Simulation summary

Formula	Symmetry	Case	Method	Average volume per atom [Å³/atom]
MgZn3O4	Pmm2	-1.5% biaxial strain in the (001) plane	rigid-ion Morse (force field)	12
Fe1 Ni1 Pd1 Pt1	Pmmm	-1% strain applied along the [010] axis	GGA-PBEsol	13